Computed values

r²SCAN on r²SCAN+rVV10 geometries run on bare Ge(100) slab with p(2×2) dimer buckling, surface Ge atom (bonded to 3 Ge, and to Si of the adsorbate; 0.4 Å below the adsorbate-free surface's top heavy atom) beside intact adsorbed Si2Cl6, coverage = 0.78/nm2 (remark: at best metastable, as a reacted form is lower) finished: initial-state Bader charge of Ge (no core hole) = -0.05 e, final-state Bader charge of Ge, including the core-hole charge = -0.49 e